Task: estimate the HSE06 result for Co on La's site in hexagonal La2O3 (P-3m1) (charge 0, spin 2, about Cs symmetry, nucleus: La with 7 O at 2.36 to 2.73 Å, 3.96 Å from the atom with the most spin, mean of 2 alike) (remark: hardly checked against measurements for such a metal; the isotropic part lacks core polarization).
Answer: eigenvalue of the ¹³⁹La hyperfine interaction tensor with the smallest absolute value 3.70 MHz, lanthanum-139 principal hyperfine constant A_2 (second largest in magnitude) 3.94 MHz and largest-magnitude principal value of the ¹³⁹La hyperfine tensor 6.62 MHz